Simulation summary

Q: What does r2SCAN on HSE06 geometries give for Pt on Mg's site in MgO (Fm-3m) (charge -1, spin 1/2, about D4h symmetry, nucleus: Mg with 6 O at 1.89 to 2.14 Å, 4.34 Å from the atom with the most spin, mean of 2 alike) (remark: the isotropic part lacks core polarization)?
A: The isotropic hyperfine constant a(²⁵Mg) is 1.48 MHz and the axial component b of the ²⁵Mg hyperfine tensor (A_∥ = A_iso + 2b) is 0.03 MHz.

Task: estimate the DD-PBE0 on HSE06 geometries result for C on N's site next to Mg on Si's site in beta-Si3N4 (P63/m) (charge 0, spin 1/2, on the N site with 3 Si at a mean 1.73 Å, about C1 symmetry, nucleus: Mg with 3 N at 1.90 to 1.92 Å and 1 C at 2.27 Å, part of the defect, 2.27 Å from the atom with the most spin) (remark: the isotropic part lacks core polarization).
Answer: isotropic hyperfine constant a(²⁵Mg) -5.02 MHz and axial component b of the ²⁵Mg hyperfine tensor (A_∥ = A_iso + 2b) -2.25 MHz